First-principles data

According to r2SCAN meta-GGA, Cu_Al at the Σ11 (113)[11̄0] STGB in L1₂ Al₃Sc (solute coverage 0.9 atoms/nm²) (remark: the solute's site lies off the boundary plane) has a d_min(Cu-Al) of 2.60 angstrom, a d_min(Cu-Sc) of 2.89 angstrom, a Bader charge of the Cu solute of -1.00 e and a change in grain boundary normal expansion with respect to the clean boundary of -0.03 angstrom.